| Crystal | Symmetry | Theory | Incompressibility [GPa] |
|---|---|---|---|
| Al2Hf3N | P4_132, No. 213 | DFT (r2SCAN) | 159 |